Computed values

ordered AlTe$_{0.5}$Se$_{0.375}$S$_{0.125}$ (P3m1), -1.2% isotropic strain within the (0001) plane by r2SCAN+D3(BJ) → directionally averaged hole effective mass (harmonic mean) 0.375 mₑ, strain energy per atom 2.783 meV atom⁻¹, ⟨σ$_{∥}$⟩ (tension positive) -1.355 GPa
orthorhombic ZnSiN$_{2}$, uniaxial strain ε = +0.75% along [100] by GGA-PBEsol → directionally averaged hole effective mass (harmonic mean) 1.167 mₑ, strain energy per atom 0.535 meV atom⁻¹, applied uniaxial stress (σ > 0 for tension) 2.341 GPa
alpha-quartz GeO2 (P3221), +3% biaxial strain in the (0001) plane by revPBE (remark: doubtful) → directionally averaged hole effective mass (harmonic mean) 3.553 mₑ
monoclinic GaInO$_{3}$ (C2/m), +3% isotropic strain within the (001) plane by GGA-PBEsol (remark: doubtful) → directionally averaged hole effective mass (harmonic mean) 1.851 mₑ
LaSO (Cmce), uniaxial strain ε = -0.75% along [100] by r²SCAN (remark: doubtful) → directionally averaged hole effective mass (harmonic mean) 0.942 mₑ
NbBiNa$_{2}$O$_{6}$ (R3), in the Na$_{2}$TaNbO$_{6}$ lattice by GGA-PBEsol (remark: doubtful) → directionally averaged hole effective mass (harmonic mean) 4.782 mₑ
SnTiCaSrO$_{6}$ (P4mm) by GGA-PBEsol (remark: doubtful) → directionally averaged hole effective mass (harmonic mean) 1.226 mₑ
Hg$_{2}$SO$_{4}$ (P2/c), -2% isotropic strain within the (001) plane by r2SCAN+D3(BJ) → directionally averaged hole effective mass (harmonic mean) 0.513 mₑ, strain energy per atom 2.732 meV atom⁻¹, ⟨σ$_{∥}$⟩ (tension positive) -1.088 GPa
Zn$_{2}$BaPAs (P3m1) by GGA-PBEsol → directionally averaged hole effective mass (harmonic mean) 0.173 mₑ
Pb$_{4}$CdSe$_{5}$ (I-4m2) by GGA-PBE (remark: doubtful) → directionally averaged hole effective mass (harmonic mean) 0.632 mₑ
Th2N2BrCl (P21/m), -1.5% biaxial strain in the (001) plane by r²SCAN (remark: doubtful) → directionally averaged hole effective mass (harmonic mean) 1.150 mₑ
Mg4ZnO5 (R-3m), +3% biaxial strain in the (10-10) plane by r²SCAN → directionally averaged hole effective mass (harmonic mean) 1.254 mₑ